Simulation summary

- K4MgZnSn2 in C2/m: r2SCAN meta-GGA field gradient Vzz (K) -1.10 ×10²¹ V/m², field gradient's asymmetry (K) 0.61, quadrupole coupling size (K) 1.61 MHz, highest NQR line (K) 0.852 MHz, field gradient Vzz (Mg) -4.14 ×10²¹ V/m², field gradient's asymmetry (Mg) 0.16